{"compound": "MoTeS", "space_group": "P6_3mc", "method": "r2SCAN+rVV10", "per-atom electron population of the occupied Mo(4d) states": 5.3, "band center ε_4d − E_VBM of occupied Mo states [eV]": -3.10, "per-atom electron population of the occupied Te(5s) states": 1.8, "band center ε_5s − E_VBM of occupied Te states [eV]": -11.77, "per-atom electron population of the occupied Te(5p) states": 4.0, "band center ε_5p − E_VBM of occupied Te states [eV]": -3.70}
{"compound": "TiZrSc2N4", "space_group": "P2/m", "method": "r2SCAN meta-GGA", "per-atom electron population of the occupied Sc(3d) states": 1.5, "DOS-weighted average of E − E_F over occupied Sc 3d states [eV]": -4.07, "per-atom electron population of the occupied Zr(4d) states": 2.3, "DOS-weighted average of E − E_F over occupied Zr 4d states [eV]": -4.61, "per-atom electron population of the occupied Ti(3d) states": 2.4, "DOS-weighted average of E − E_F over occupied Ti 3d states [eV]": -3.68}
{"compound": "Ni2SrTeO6", "space_group": "R3", "method": "r2SCAN+U", "per-atom electron population of the occupied Ni(3d) states": 8.2, "band center ε_3d − E_VBM of occupied Ni states [eV]": -2.66, "per-atom electron population of the occupied Te(5s) states": 0.7, "band center ε_5s − E_VBM of occupied Te states [eV]": -9.54, "per-atom electron population of the occupied Te(5p) states": 1.3, "band center ε_5p − E_VBM of occupied Te states [eV]": -5.49}
{"compound": "Sr2LaAu3", "space_group": "Cmmm", "method": "r2SCAN meta-GGA", "per-atom electron population of the occupied La(5d) states": 2.5, "DOS-weighted average of E − E_F over occupied La 5d states [eV]": -2.44, "per-atom electron population of the occupied La(4f) states": 0.2, "DOS-weighted average of E − E_F over occupied La 4f states [eV]": -2.47, "per-atom electron population of the occupied Au(5d) states": 9.7, "DOS-weighted average of E − E_F over occupied Au 5d states [eV]": -4.72}
{"compound": "Cr2MnLi3Se6", "space_group": "C2/m", "method": "r2SCAN meta-GGA", "per-atom electron population of the occupied Mn(3d) states": 5.3, "DOS-weighted average of E − E_F over occupied Mn 3d states [eV]": -3.41, "per-atom electron population of the occupied Cr(3d) states": 4.7, "DOS-weighted average of E − E_F over occupied Cr 3d states [eV]": -2.40, "per-atom electron population of the occupied Se(4p) states": 4.9, "DOS-weighted average of E − E_F over occupied Se 4p states [eV]": -2.97}
{"compound": "Ba2TaVO6", "space_group": "I4/mmm", "method": "r2SCAN+U", "per-atom electron population of the occupied Ba(5p) states": 5.9, "band center ε_5p − E_VBM of occupied Ba states [eV]": -11.62, "per-atom electron population of the occupied Ta(5d) states": 2.4, "band center ε_5d − E_VBM of occupied Ta states [eV]": -4.81, "per-atom electron population of the occupied V(3d) states": 3.1, "band center ε_3d − E_VBM of occupied V states [eV]": -2.18}
{"compound": "HgMgBr4", "space_group": "R-3m", "method": "r2SCAN+rVV10", "per-atom electron population of the occupied Hg(5d) states": 10, "band center ε_5d − E_VBM of occupied Hg states [eV]": -5.64, "per-atom electron population of the occupied Br(4p) states": 5.6, "band center ε_4p − E_VBM of occupied Br states [eV]": -1.86}
{"compound": "Sn3AlCa4", "space_group": "Pmm2", "method": "r2SCAN meta-GGA", "per-atom electron population of the occupied Al(3p) states": 2.9, "DOS-weighted average of E − E_F over occupied Al 3p states [eV]": -1.70, "per-atom electron population of the occupied Sn(5s) states": 1.6, "DOS-weighted average of E − E_F over occupied Sn 5s states [eV]": -7.48, "per-atom electron population of the occupied Sn(5p) states": 3.6, "DOS-weighted average of E − E_F over occupied Sn 5p states [eV]": -2.23}
{"compound": "DyCsSiS4", "space_group": "P2_12_12_1", "method": "r2SCAN+rVV10", "per-atom electron population of the occupied Cs(5p) states": 6.0, "band center ε_5p − E_VBM of occupied Cs states [eV]": -7.34, "per-atom electron population of the occupied Dy(5d) states": 1.7, "per-atom electron population of the occupied Si(3p) states": 2.2, "per-atom electron population of the occupied S(3p) states": 4.8, "band center ε_3p − E_VBM of occupied S states [eV]": -1.79}
{"compound": "C4H4N6S2", "space_group": "C2/c", "method": "r2SCAN+rVV10", "per-atom electron population of the occupied S(3p) states": 3.9, "band center ε_3p − E_VBM of occupied S states [eV]": -2.11}
{"compound": "CuSbTe", "space_group": "Pnma", "method": "r2SCAN+rVV10", "per-atom electron population of the occupied Te(5s) states": 1.8, "DOS-weighted average of E − E_F over occupied Te 5s states [eV]": -12.18, "per-atom electron population of the occupied Te(5p) states": 4.5, "DOS-weighted average of E − E_F over occupied Te 5p states [eV]": -3.75}
{"compound": "W3V3B4", "space_group": "Amm2", "method": "r2SCAN meta-GGA", "per-atom electron population of the occupied V(3d) states": 3.9, "DOS-weighted average of E − E_F over occupied V 3d states [eV]": -2.59, "per-atom electron population of the occupied W(5d) states": 4.9, "DOS-weighted average of E − E_F over occupied W 5d states [eV]": -3.95, "per-atom electron population of the occupied B(2p) states": 2.6, "DOS-weighted average of E − E_F over occupied B 2p states [eV]": -4.83}
{"compound": "Nb3SbP6O24", "space_group": "R3", "method": "r2SCAN meta-GGA", "per-atom electron population of the occupied Nb(4d) states": 2.5, "band center ε_4d − E_VBM of occupied Nb states [eV]": -6.02, "per-atom electron population of the occupied Sb(5s) states": 1.8, "band center ε_5s − E_VBM of occupied Sb states [eV]": -5.30, "per-atom electron population of the occupied Sb(5p) states": 1.2, "band center ε_5p − E_VBM of occupied Sb states [eV]": -6.07}
{"compound": "CrNH3F3", "space_group": "Aem2", "method": "r2SCAN+U+rVV10", "per-atom electron population of the occupied F(2p) states": 5.6, "band center ε_2p − E_VBM of occupied F states [eV]": -3.55}
{"compound": "ScNi6As4", "space_group": "P-6m2", "method": "r2SCAN meta-GGA", "per-atom electron population of the occupied As(4p) states": 3.8, "DOS-weighted average of E − E_F over occupied As 4p states [eV]": -5.13}
{"compound": "TiNpNaO6", "space_group": "P-31c", "method": "r2SCAN meta-GGA", "per-atom electron population of the occupied Np(6d) states": 1.6, "band center ε_6d − E_VBM of occupied Np states [eV]": -3.45, "per-atom electron population of the occupied Np(5f) states": 3.5, "band center ε_5f − E_VBM of occupied Np states [eV]": -1.93, "per-atom electron population of the occupied Ti(3d) states": 1.9, "band center ε_3d − E_VBM of occupied Ti states [eV]": -2.81}